Q: What does harmonic transition-state theory on RPBE//rev-vdW-DF2 give for the surface reaction SiH3I* → SiH3* + I* on the Ni-terminated δ-Ni2Si(100) surface (axes b < a < c) (remark: it probably has a faster way to split)?
A: The lg(k_fwd/s⁻¹) at 200 °C is 9.2, the lg(k_fwd/s⁻¹) at 300 °C is 9.8, the lg(k_fwd/s⁻¹) at 400 °C is 10.3, the lg(k_rev/s⁻¹) at 300 °C, site-normalised, unit coverages is 3.4 and the log10 of the reactive uptake coefficient per gas-surface collision at T = 300 °C is 0.0.

Q: What does harmonic transition-state theory on optB88-vdW//rev-vdW-DF2 give for the reaction C2H5* → C2H4* + H* on Si-terminated ZrSi2(021) (axes c < a < b) (remark: the same calculation in rev-vdW-DF2 missed its lab check on barriers)?
A: The lg(k_fwd/s⁻¹) at 200 °C is -2.9, the lg(k_fwd/s⁻¹) at 300 °C is -0.1, the lg(k_fwd/s⁻¹) at 400 °C is 1.8 and the lg(k_rev/s⁻¹) at 300 °C, site-normalised, unit coverages is 2.3.

Task: estimate the harmonic transition-state theory on r2SCAN+rVV10//rev-vdW-DF2 result for the reaction Ru(C2H5)Cp(CO)* → Ru(C2H5)(Cp)* + CO* on Ru(10-11) (remark: the same calculation in rev-vdW-DF2 missed its lab check on barriers; a bond is so stretched that an adsorbate may be little more than its pieces; the barrier may be far too high, as the path may not begin at the reactant's lowest pose; the path may not begin at the reactant's pose).
Answer: lg(k_fwd/s⁻¹) at 200 °C 2.4, lg(k_fwd/s⁻¹) at 300 °C 4.2 and lg(k_fwd/s⁻¹) at 400 °C 5.4

Task: estimate the harmonic transition-state theory on rev-vdW-DF2 result for the IrF6* → IrF5* + F* step on the Si-terminated IrSi(011) slab (axes b < a < c) (remark: this method missed its lab check on barriers; it probably has a faster way to split; the saddle is mainly another motion than the bond's breaking).
Answer: lg(k_fwd/s⁻¹) at 200 °C 11.0, lg(k_fwd/s⁻¹) at 300 °C 11.2, lg(k_fwd/s⁻¹) at 400 °C 11.4, lg(k_rev/s⁻¹) at 300 °C, site-normalised, unit coverages -12.0 and log10 of the reactive uptake coefficient per gas-surface collision at T = 300 °C 0.0

Q: What does harmonic transition-state theory on r2SCAN+rVV10//rev-vdW-DF2 give for Al(N(CH3)2)2* → Al(N(CH3)2)* + N(CH3)2* on the Al/Rh-terminated RhAl(110) surface (remark: the same calculation in rev-vdW-DF2 missed its lab check on barriers)?
A: The lg(k_fwd/s⁻¹) at 200 °C is 6.8, the lg(k_fwd/s⁻¹) at 300 °C is 8.1, the lg(k_fwd/s⁻¹) at 400 °C is 9.0 and the lg(k_rev/s⁻¹) at 300 °C, site-normalised, unit coverages is 9.4.

Task: estimate the harmonic transition-state theory on RPBE//rev-vdW-DF2 result for the dissociation of adsorbed HCO into adsorbed CH and O on Cu(111).
Answer: lg(k_fwd/s⁻¹) at 200 °C -6.0, lg(k_fwd/s⁻¹) at 300 °C -2.8, lg(k_fwd/s⁻¹) at 400 °C -0.6 and lg(k_rev/s⁻¹) at 300 °C, site-normalised, unit coverages 5.2

Q: What does harmonic transition-state theory on r2SCAN+rVV10//rev-vdW-DF2 give for CH3CHCH* dissociation to CH3CCH* and H* on the Mo/N termination of β-Mo2N(001) (remark: the same calculation in rev-vdW-DF2 missed its lab check on barriers)?
A: The lg(k_fwd/s⁻¹) at 200 °C is 10.4, the lg(k_fwd/s⁻¹) at 300 °C is 10.9, the lg(k_fwd/s⁻¹) at 400 °C is 11.3 and the lg(k_rev/s⁻¹) at 300 °C, site-normalised, unit coverages is 8.8.

Q: What does harmonic transition-state theory on RPBE//rev-vdW-DF2 give for Rh–ring bond cleavage in adsorbed Rh(cyclo[C(CH2)CHCHCHCH]) on Rh(111), giving Rh* and cyclo[C(CH2)CHCHCHCH]* (remark: the saddle has no imaginary mode on a rigid slab)?
A: The lg(k_fwd/s⁻¹) at 200 °C is 8.0, the lg(k_fwd/s⁻¹) at 300 °C is 8.9, the lg(k_fwd/s⁻¹) at 400 °C is 9.5 and the lg(k_rev/s⁻¹) at 300 °C, site-normalised, unit coverages is 8.9.

Q: What does harmonic transition-state theory on optB88-vdW//rev-vdW-DF2 give for the reaction SiH2N(C(CH3)(NCH3))(CH3)* → SiHN(C(CH3)(NCH3))(CH3)* + H* on Si-terminated CoSi2(111) (remark: the same calculation in rev-vdW-DF2 missed its lab check on barriers)?
A: The lg(k_fwd/s⁻¹) at 200 °C is 4.9, the lg(k_fwd/s⁻¹) at 300 °C is 6.2, the lg(k_fwd/s⁻¹) at 400 °C is 7.1 and the lg(k_rev/s⁻¹) at 300 °C, site-normalised, unit coverages is 6.3.

Task: estimate the harmonic transition-state theory on rev-vdW-DF2 result for the dissociation of Al(CH3CH(CH2)CH3)2(Cp)* into Al(CH3CH(CH2)CH3)(Cp)* and CH3CH(CH2)CH3* on Al/Ni-terminated NiAl(110) (remark: this method missed its lab check on barriers; the saddle has no imaginary mode on a rigid slab).
Answer: lg(k_fwd/s⁻¹) at 200 °C 11.1, lg(k_fwd/s⁻¹) at 300 °C 11.3, lg(k_fwd/s⁻¹) at 400 °C 11.4, lg(k_rev/s⁻¹) at 300 °C, site-normalised, unit coverages 8.8 and log10 of the reactive uptake coefficient per gas-surface collision at T = 300 °C 0.0

Task: estimate the harmonic transition-state theory on optB88-vdW//rev-vdW-DF2 result for the reaction N2H4* + F* → NH2NH* + HF* on N-terminated ε-TaN(10-11) (remark: the same calculation in rev-vdW-DF2 missed its lab check on barriers; a reactant or product has no intact minimum).
Answer: log10(kf/s⁻¹) at 200 °C, per site at unit coverages -4.5, log10(kf/s⁻¹) at 300 °C, per site at unit coverages -1.1 and log10(kf/s⁻¹) at 400 °C, per site at unit coverages 1.2

Task: estimate the harmonic transition-state theory on optB88-vdW//rev-vdW-DF2 result for the dissociation of adsorbed CH2C(C)CH into adsorbed CHC(C)CH and H on Mo(111) (remark: the same calculation in rev-vdW-DF2 missed its lab check on barriers).
Answer: lg(k_fwd/s⁻¹) at 200 °C 4.8, lg(k_fwd/s⁻¹) at 300 °C 6.2, lg(k_fwd/s⁻¹) at 400 °C 7.2 and lg(k_rev/s⁻¹) at 300 °C, site-normalised, unit coverages 4.1

Task: estimate the harmonic transition-state theory on optB88-vdW//rev-vdW-DF2 result for H loss from AlH(N(CH3)3)* to form Al(N(CH3)3)* + H* on Al3Sc(111) (Al/Sc-terminated) (remark: the same calculation in rev-vdW-DF2 missed its lab check on barriers).
Answer: lg(k_fwd/s⁻¹) at 200 °C 10.1, lg(k_fwd/s⁻¹) at 300 °C 10.6, lg(k_fwd/s⁻¹) at 400 °C 11.0 and lg(k_rev/s⁻¹) at 300 °C, site-normalised, unit coverages 8.1

Task: estimate the harmonic transition-state theory on r2SCAN+rVV10//rev-vdW-DF2 result for the splitting of adsorbed SiH3F into adsorbed SiH3 and one fluorine adatom on the silicon-terminated (10-11) plane of hexagonal MoSi2 (remark: the same calculation in rev-vdW-DF2 missed its lab check on barriers).
Answer: lg(k_fwd/s⁻¹) at 200 °C 3.5, lg(k_fwd/s⁻¹) at 300 °C 4.8, lg(k_fwd/s⁻¹) at 400 °C 5.8, lg(k_rev/s⁻¹) at 300 °C, site-normalised, unit coverages -1.4 and log10 of the reactive uptake coefficient per gas-surface collision at T = 300 °C -7.8

Q: What does harmonic transition-state theory on optB88-vdW//rev-vdW-DF2 give for the loss of one N atom from adsorbed CCN to the Ni/Si-terminated NiSi(111) surface, leaving C2* and N* (remark: the same calculation in rev-vdW-DF2 missed its lab check on barriers)?
A: The lg(k_fwd/s⁻¹) at 200 °C is -2.9, the lg(k_fwd/s⁻¹) at 300 °C is 0.0, the lg(k_fwd/s⁻¹) at 400 °C is 2.0 and the lg(k_rev/s⁻¹) at 300 °C, site-normalised, unit coverages is 1.7.

Task: estimate the harmonic transition-state theory on r2SCAN+rVV10//rev-vdW-DF2 result for the reaction SiCH3* + H* → CH4* + Si* on Ni(111) (remark: the same calculation in rev-vdW-DF2 missed its lab check on barriers).
Answer: log10(kf/s⁻¹) at 200 °C, per site at unit coverages -11.4, log10(kf/s⁻¹) at 300 °C, per site at unit coverages -7.1, log10(kf/s⁻¹) at 400 °C, per site at unit coverages -4.1 and lg(k_rev/s⁻¹) at 300 °C, site-normalised, unit coverages -1.3

Task: estimate the harmonic transition-state theory on r2SCAN+rVV10//rev-vdW-DF2 result for the elementary step SiH2N(CH3)2* → N(CH3)2* + SiH2* over the Si termination of C49-TiSi2(021) indexed with a < c < b (remark: the same calculation in rev-vdW-DF2 missed its lab check on barriers; no saddle was found on the path).
Answer: lg(k_fwd/s⁻¹) at 200 °C 11.5, lg(k_fwd/s⁻¹) at 300 °C 12.1, lg(k_fwd/s⁻¹) at 400 °C 12.6 and lg(k_rev/s⁻¹) at 300 °C, site-normalised, unit coverages 8.2

Task: estimate the harmonic transition-state theory on RPBE//rev-vdW-DF2 result for the reaction CHCC(C)CHCHC* → CHCCCHCHC* + C* on Ir(211) (remark: a much lower path may exist).
Answer: lg(k_fwd/s⁻¹) at 200 °C -6.5, lg(k_fwd/s⁻¹) at 300 °C -3.0, lg(k_fwd/s⁻¹) at 400 °C -0.6 and lg(k_rev/s⁻¹) at 300 °C, site-normalised, unit coverages -3.5

Q: What does harmonic transition-state theory on r2SCAN+rVV10//rev-vdW-DF2 give for breakdown of Si(CH3)2(OH) already adsorbed on tungsten (110) into Si(CH3)(OH)* and CH3* (remark: the same calculation in rev-vdW-DF2 missed its lab check on barriers)?
A: The lg(k_fwd/s⁻¹) at 200 °C is 6.9, the lg(k_fwd/s⁻¹) at 300 °C is 8.0, the lg(k_fwd/s⁻¹) at 400 °C is 8.7 and the lg(k_rev/s⁻¹) at 300 °C, site-normalised, unit coverages is 3.0.

Q: What does harmonic transition-state theory on r2SCAN+rVV10//rev-vdW-DF2 give for the reaction TaBr* + H* → Ta* + HBr* on Al-terminated Al3Ta(110) (remark: the same calculation in rev-vdW-DF2 missed its lab check on barriers; a lower minimum lies just before the saddle)?
A: The log10(kf/s⁻¹) at 200 °C, per site at unit coverages is -11.7, the log10(kf/s⁻¹) at 300 °C, per site at unit coverages is -7.4 and the log10(kf/s⁻¹) at 400 °C, per site at unit coverages is -4.3.

Task: estimate the harmonic transition-state theory on rev-vdW-DF2 result for the surface reaction CH2C_ads → CH2_ads + C_ads on Si-terminated WSi2(112) in the tetragonal phase (remark: this method missed its lab check on barriers; the surface itself rearranges; the saddle has no imaginary mode on a rigid slab; the saddle is mainly another motion than the bond's breaking).
Answer: lg(k_fwd/s⁻¹) at 200 °C 0.8, lg(k_fwd/s⁻¹) at 300 °C 2.9, lg(k_fwd/s⁻¹) at 400 °C 4.5 and lg(k_rev/s⁻¹) at 300 °C, site-normalised, unit coverages 8.0

Task: estimate the harmonic transition-state theory on r2SCAN+rVV10//rev-vdW-DF2 result for the decomposition CH3NH* → CH3N* + H* over MnP-structured RhSi (011), Si termination, axes b < a < c (remark: the same calculation in rev-vdW-DF2 missed its lab check on barriers).
Answer: lg(k_fwd/s⁻¹) at 200 °C -4.9, lg(k_fwd/s⁻¹) at 300 °C -1.9, lg(k_fwd/s⁻¹) at 400 °C 0.2 and lg(k_rev/s⁻¹) at 300 °C, site-normalised, unit coverages 8.3

Task: estimate the harmonic transition-state theory on rev-vdW-DF2 result for the reaction Al(CH2CHCH2)(N(CH3)2)2* → Al(CH2CHCH2)(N(CH3)2)* + N(CH3)2* on Al/Co-terminated CoAl(110) (remark: this method missed its lab check on barriers; the program warned about an electronic state).
Answer: lg(k_fwd/s⁻¹) at 200 °C 8.2, lg(k_fwd/s⁻¹) at 300 °C 9.3 and lg(k_fwd/s⁻¹) at 400 °C 10.1

Task: estimate the harmonic transition-state theory on RPBE//rev-vdW-DF2 result for splitting of chemisorbed MoO(OH) into adsorbed MoO2 and a hydrogen adatom on Si-terminated Mo3Si(110).
Answer: lg(k_fwd/s⁻¹) at 200 °C 3.8, lg(k_fwd/s⁻¹) at 300 °C 5.4, lg(k_fwd/s⁻¹) at 400 °C 6.5 and lg(k_rev/s⁻¹) at 300 °C, site-normalised, unit coverages 2.6